DFT results

compound	system	functional	average bond length between the Si adatom and the host atoms [angstrom]	mean silicon–host bond length with silicon in the outermost layer [angstrom]
bare GaSb(110) surface	reaction Si (adatom) + Ga (top layer) → Si (top layer) + Ga (adatom) (incorporation of an adatom), 1.58 nm² cell	r2SCAN+rVV10	2.56	2.62